When HgSnPb2Te4 (P4/mmm) is calculated with r2SCAN (remark: doubtful: it includes the strain energy of another functional's geometry), the total-energy difference E − E(ordered P4mm) is -0.801 meV/atom.
When Re3Mn3In2C2 (P-4m2) is calculated with r2SCAN (remark: not the ground state; doubtful), the total-energy difference E − E(ordered P4mm) is -11.40 meV/atom.
We ran PET-OMAD-S (machine-learned potential) on Zr2CN (P4/mmm) (P4/mmm order with 22% unlike pairs) and found that its total-energy difference E − E(ordered P4mm) is 19.51 meV/atom.
When Cd2AgCCl (Pmm2) (Pmm2 order) is calculated with PBE, the total-energy difference E − E(ordered P4mm) is 3.769 meV/atom.
When CsLuScCAs (P42mc) is calculated with PBE (remark: doubtful: it includes the strain energy of another functional's geometry), the total-energy difference E − E(ordered P4mm) is -0.059 meV/atom.